Computed values

Task: estimate the PBE0 result for Cs3AlF6 (Fm-3m).
Answer: formation energy per atom -3.3 eV/atom

Q: What does Boltzmann equation in r2SCAN give for marcasite-type FeP2 (Pnnm)?
A: The r2SCAN BTE lattice thermal conductivity at 300 K, averaged over x, y and z is 79.32 W/(m K), the κL,max/κL,min (r2SCAN, 300 K) is 1.2, the lattice thermal conductivity along the least conductive direction at 300 K (r2SCAN) is 73.66 W/(m K) and the average relative linewidth ⟨Γ/ω⟩ at 300 K from the r2SCAN phonon Boltzmann equation is 0.2 %.

Task: estimate the r2SCAN, from the elastic constants result for marcasite-type OsAs₂.
Answer: longitudinal sound velocity vl (polycrystalline average) 5.71 km/s, transverse elastic wave velocity vt of the polycrystalline material 3.48 km/s and elastic Debye temperature 441 K

Q: What does DFT (r2SCAN) give for Pt₃Sc₂Si₂ (#55)?
A: The net magnetization is 0.0 μB per atom.